Calculated properties

| formula | space group | system | functional | result | expt. |
|---|---|---|---|---|---|
| ordered Sr₀.₅Ca₁.₅CuO₃ | Cm | - | r2SCAN+U | magnetic moment per atom 0.0 μB per atom | - |
| Sr₁₂Ga₆Al | Im-3 | - | r2SCAN meta-GGA | mean atomic volume 37 Å³ per atom | - |
| AgGa8Al6 | P-3 | - | r2SCAN meta-GGA | hyperbolic spectral bandwidth Δ(ħω) 0.00 eV; average interband contribution to Im(ε) in the 800–2500 nm range 93 | - |
| SrHf₄Se₈ | R-3m | - | r2SCAN+rVV10 | interband imaginary permittivity ε″ at 3 eV 4.0; interband imaginary permittivity ε″ at 5 eV 4.8 | - |
| La₂ZnGe₃ | Fmmm | - | r2SCAN meta-GGA | ωp 3.07 eV; root-mean-square Fermi velocity 4.66 ×10⁵ m/s; ρλ 27.2 ×10⁻¹⁶ Ω m²; lowest Drude plasma frequency 2.29 eV; max. plasma freq. 3.44 eV; resistivity–mean free path product along the best axis 22.8 ×10⁻¹⁶ Ω m² | - |
| Ba₂Zn₃Al₄Sn | P-4m2 | - | r2SCAN meta-GGA | average interband contribution to Im(ε) in the 800–2500 nm range 27 | - |
| Sc6Zn3Ga | P21/m | - | r2SCAN meta-GGA | mean atomic volume 20 Å³ per atom | - |
| BaLaIn2Sn2 | P-3m1 | 119Sn Mössbauer spectrum | r2SCAN meta-GGA | Sn Mössbauer shift δ (w.r.t. CaSnO₃ or SnO₂) 1.98 mm/s; quadrupole splitting ΔEQ of Sn -0.24 mm/s; zz component of the Sn electric-field-gradient tensor in its principal axis system 2.87 ×10²¹ V/m²; ηQ(Sn) 0.00 | - |
| Y₄CPSe₂ | P2/m | - | r2SCAN meta-GGA | bulk modulus B 93 GPa | - |
| LaB₁₂H₁₂ | P31c | - | r2SCAN meta-GGA | Bader volume averaged over La sites 23.4 Å³; Bader volume averaged over B sites 6.6 Å³; Bader volume averaged over H sites 10.5 Å³ | - |
| Sc₂Ni₂Al | C2/c | - | r2SCAN meta-GGA | lightness (L*) 77; CIE a* 3; yellowness (b*) 1; chroma C* 3 | - |
| Hf₆CoAl₂ | P-62m | - | r2SCAN meta-GGA | heat of formation -0.3 eV atom⁻¹ | - |
| YRh₆P₄ | P-6 | - | r2SCAN meta-GGA | N(EF) 0.39 per eV per atom | - |
| VO₂ (vanadium(IV) oxide) | Cc | - | HSE06 hybrid DFT | calculated E_gap 2.1 eV | VO2 (phase not stated): band gap = 0.6 eV (approximate value) |
| Pd₄Pt₂Ag | R-3m | - | r2SCAN meta-GGA | partial DOS of Pd 4d states at EF per eV and Pd atom 1.41; partial DOS of Pt 5d states at EF per eV and Pt atom 1.48; partial DOS of Ag 4d states at EF per eV and Ag atom 0.078 | - |
| RhGa2 | Pnma | - | r2SCAN meta-GGA | σ_abs/V for a small spherical nanoparticle in water at λ = 400–700 nm 11 μm²/μm³; σ_abs/V for a small spherical nanoparticle in water at λ = 700–1350 nm 4.6 μm²/μm³ | - |
| Ag₄GeTe₃ | Cc | - | r2SCAN+rVV10 shifted to the HSE06 gap | calculated absorption onset energy minus bandgap 0.11 eV; E_onset (direct absorption, α = 10/μm) 0.87 eV; coefficient of direct absorption for 589 nm light 46 per μm; limiting efficiency of a 0.5-micrometre-thick solar cell based on the direct absorption spectrum 17.5 % | - |
| ordered Zr₀.₂₅Ti₀.₇₅N | Cmmm | - | r2SCAN meta-GGA | real part of the relative permittivity at 633 nm -9.6; dielectric loss factor ε″ at 633 nm wavelength 2.5 | - |
| Mg₆InGa₂ | Immm | - | r2SCAN meta-GGA | mean atomic volume 21 Å³ per atom | - |
| CaLa₅Au₆ | Immm | - | r2SCAN meta-GGA | N(EF) 0.76 per eV per atom | - |
| La₂Ni₅Si₄ | Fmmm | - | r2SCAN meta-GGA | zz component of the La electric-field-gradient tensor in its principal axis system 14.3 ×10²¹ V/m²; ηQ(La) 0.20; abs(CQ) for La 71.0 MHz; highest nuclear quadrupole resonance frequency of lanthanum 15.2 MHz; zz component of the Si electric-field-gradient tensor in its principal axis system 3.17 ×10²¹ V/m²; ηQ(Si) 0.67 | - |
| Cs₃PaU₂As₆ | C2/m | - | r2SCAN+rVV10 | nearest-neighbour U–As distance 2.84 Å; nearest-neighbour Pa–As distance 2.85 Å; nearest-neighbour Cs–As distance 3.67 Å | - |
| Mn₂VO₃(PO₄) | Cm | - | r2SCAN+U | shear elastic modulus 36.3 GPa; modulus of elasticity in tension 96.4 GPa; lateral contraction ratio ν 0.33; calculated density 3.81 g/cc; bulk modulus (K) 81.8 GPa; universal anisotropic index 1.8 | - |
| Na₂Tl₂Cl₇ | C2/m | - | r2SCAN+rVV10 | calculated E_gap 0.0 eV | - |